DFT results

When La on Hf's site next to Ta on Hf's site in monoclinic HfO2 (P21/c) (charge +1, spin 1/2, about C1 symmetry, nucleus: Hf with 7 O at 2.02 to 2.23 Å, 3.12 Å from the atom with the most spin) is calculated with HSE06 (remark: the isotropic part lacks core polarization), the principal component of A(¹⁷⁷Hf) with the smallest absolute value is -7.29 MHz, the ¹⁷⁷Hf principal hyperfine coupling constant (middle by magnitude) is -7.43 MHz and the principal component of A(¹⁷⁷Hf) with the largest absolute value is -8.44 MHz.